Computed values

Compound, Case, Method, Remark, Result
clean (110)-oriented RuAl surface, "surface Ru atom (bonded to 6 Al and 4 Ru, and to O of the adsorbate; level with the adsorbate-free surface's top heavy atom) beside intact adsorbed Ti(OMe)4, adsorbate coverage of 1.00 per nm²", r2SCAN ΔSCF on r2SCAN+rVV10 geometries, "its lab check passed, but had no case like this; its calibration, in a metal, may not carry over", "core-level Ru 3d5/2 binding energy (from the Fermi level, calibrated to one measured line) 278.84 eV"
"Ru(0001), with a quarter layer of O in hcp hollows (2×2)", "surface Ru atom (bonded to 9 Ru, and to C of the adsorbate; 1.2 Å below the adsorbate-free surface's top heavy atom; one of 3 alike) beside reacted hexafluorobutadiene (split into F (on Ru) and C4F5 (on O and Ru)), coverage 0.99 per nm²", r2SCAN ΔSCF on r2SCAN+rVV10 geometries, "its lab check passed, but had no case like this; other products may be lower", "core-level Ru 3d5/2 binding energy (from the Fermi level, calibrated to one measured line) 279.86 eV; core-level Ru 3d5/2 binding-energy shift (relative to the substrate's own line) -0.13 eV; initial-state part of the Ru 3d5/2 shift (relative to the substrate's own line) -0.20 eV; final-state (screening) part of the Ru 3d5/2 shift (relative to the substrate's own line) 0.07 eV"